{"formula": "BaZnH4", "sg": "Pnma", "xc": "DFT (r2SCAN)", "volumetric mass density [g/cm³]": 4.11, "energy relative to the most stable decomposition products [meV/atom]": -100, "cohesive energy Ec [eV per atom]": 2.59}
{"formula": "KVN2", "sg": "Cmce", "xc": "r²SCAN+rVV10", "volumetric mass density [g/cm³]": 2.93, "energy relative to the most stable decomposition products [meV/atom]": 30, "cohesive energy Ec [eV per atom]": 4.82}